DFT results

Crystal, System, Functional, Remark, Result
amorphous InGaZnO4 of low density (5.53 g/cm³), "Zn atom (bonded to 4 O at 1.87 to 2.15 Å), defect-free, quenched sample 7", HSE06 on r²SCAN geometries, such values missed their lab check; a learned potential made the glass, ⁶⁷Zn quadrupole coupling C_Q (eQV_zz/h) -33.2 MHz
In-Zn-O in the amorphous phase (In:Zn at. ratio 1:3), "Zn atom (bonded to 4 O at 1.94 to 2.02 Å), pristine structure from quench run 2", r2SCAN meta-GGA, such values missed their lab check; a learned potential made the glass, ⁶⁷Zn quadrupole coupling C_Q (eQV_zz/h) 13.8 MHz; asymmetry ηQ of the quadrupole coupling tensor 0.81
amorphous 4:2:3 indium-gallium-zinc oxide, "Zn atom (bonded to 4 O at 1.92 to 2.04 Å), pristine structure from quench run 1", r2SCAN meta-GGA, such values missed their lab check; a learned potential made the glass, ⁶⁷Zn quadrupole coupling C_Q (eQV_zz/h) 16.9 MHz; asymmetry ηQ of the quadrupole coupling tensor 0.30
amorphous 2:1:1 indium-gallium-zinc oxide, "Zn atom (bonded to 5 O at 2.01 to 2.34 Å), pristine structure from quench run 4", LAK on r²SCAN geometries, such values missed their lab check; a learned potential made the glass, ⁶⁷Zn quadrupole coupling C_Q (eQV_zz/h) 5.1 MHz
amorphous Ga-Zn oxide (Ga:Zn = 1:1), "Zn atom (bonded to 4 O; 3.12 Å from the defect) at an O vacancy holding two H (charge 0; as two H on metals; the missing O was bonded to 2 Ga and 1 Zn; nearest metals Ga at 1.8 Å, Zn at 1.9 Å, Ga at 2.2 Å, Zn at 3.2 Å and Ga at 3.2 Å)", r2SCAN meta-GGA, "such values missed their lab check; a learned potential made the glass; the sign means little, as η is near 1", ⁶⁷Zn quadrupole coupling C_Q (eQV_zz/h) 22.1 MHz; asymmetry ηQ of the quadrupole coupling tensor 0.99
amorphous 5:1:6 indium-gallium-zinc oxide, "Zn atom (with a share of the trapped electrons; neighbours O at 1.99, 2.00 and 2.01 Å; nearest metal Ga at 2.54 Å; 1.72 Å from the defect) at an O vacancy (charge 0; the missing O was bonded to 1 In, 1 Ga and 1 Zn; nearest metals Ga at 1.5 Å, Zn at 1.7 Å, In at 2.4 Å, Zn at 3.2 Å and In at 3.7 Å)", HSE06 on r²SCAN geometries, such values missed their lab check; a learned potential made the glass, ⁶⁷Zn quadrupole coupling C_Q (eQV_zz/h) 8.9 MHz; asymmetry ηQ of the quadrupole coupling tensor 0.67
In-Zn-O in the amorphous phase (In:Zn at. ratio 1:1), "Zn atom (bonded to 4 O; 3.58 Å from the defect) at interstitial H (charge -1; as a hydroxyl; nearest metals Zn at 2.5 Å, Zn at 2.5 Å, Zn at 2.6 Å, In at 2.6 Å and In at 2.6 Å)", r2SCAN meta-GGA, "such values missed their lab check; a learned potential made the glass; metals trap two of the electrons, and in HSE06 such forms are almost never as stable as charge +1; the sign means little, as η is near 1", ⁶⁷Zn quadrupole coupling C_Q (eQV_zz/h) -21.9 MHz; asymmetry ηQ of the quadrupole coupling tensor 0.99
amorphous 1:3:6 indium-gallium-zinc oxide, "Zn atom (bonded to 5 O at 1.93 to 2.20 Å), pristine structure from quench run 1", r²SCAN with semicore states, such values missed their lab check; a learned potential made the glass, ⁶⁷Zn quadrupole coupling C_Q (eQV_zz/h) -13.2 MHz
amorphous 1:3:2 indium-gallium-zinc oxide, "Zn atom (bonded to 5 O and 1 H; to 6 O without the defect; 2.04 Å from the defect) at an O vacancy holding two H (charge 0; as two H on metals; the missing O was bonded to 1 Ga and 3 Zn; nearest metals Ga at 1.8 Å, Zn at 2.0 Å, Zn at 2.2 Å, Zn at 2.2 Å and Ga at 3.0 Å)", HSE06 on r²SCAN geometries, such values missed their lab check; a learned potential made the glass, ⁶⁷Zn quadrupole coupling C_Q (eQV_zz/h) 11.8 MHz
amorphous 1:1:2 indium-gallium-zinc oxide, "Zn atom (with a share of the trapped electrons; neighbours O at 2.00, 2.18 and 2.19 Å; nearest metal In at 2.56 Å; 1.62 Å from the defect) at an O vacancy holding one H (charge -1; as H on metal; the missing O was bonded to 1 In and 2 Zn; nearest metals Zn at 1.6 Å, Zn at 1.9 Å, In at 2.0 Å, Zn at 3.0 Å and Zn at 3.1 Å)", r2SCAN meta-GGA, "such values missed their lab check; a learned potential made the glass; it may ionize in a larger cell; metals trap two of the electrons, and in HSE06 such forms are almost never as stable as charge +1", ⁶⁷Zn quadrupole coupling C_Q (eQV_zz/h) -22.8 MHz; asymmetry ηQ of the quadrupole coupling tensor 0.78
Ga-Zn-O in the amorphous phase (Ga:Zn at. ratio 1:2), "Zn atom (bonded to 4 O; 3.71 Å from the defect) at interstitial H (charge -1; as a hydroxyl; nearest metals Zn at 2.3 Å, Zn at 2.4 Å, Ga at 2.6 Å, Ga at 2.6 Å and Ga at 2.9 Å)", LAK on r²SCAN geometries, "such values missed their lab check; a learned potential made the glass; metals trap two of the electrons, and in HSE06 such forms are almost never as stable as charge +1", ⁶⁷Zn quadrupole coupling C_Q (eQV_zz/h) -17.6 MHz
In-Zn-O in the amorphous phase (In:Zn at. ratio 1:2), "Zn atom (bonded to 5 O; 3.01 Å from the defect) at an O vacancy (charge +2; the missing O was bonded to 4 In; nearest metals In at 2.1 Å, In at 2.2 Å, In at 2.4 Å, In at 2.8 Å and Zn at 3.0 Å)", r2SCAN meta-GGA, "such values missed their lab check; a learned potential made the glass; includes a lasting rearrangement of the glass; the sign means little, as η is near 1", ⁶⁷Zn quadrupole coupling C_Q (eQV_zz/h) 23.1 MHz; asymmetry ηQ of the quadrupole coupling tensor 0.99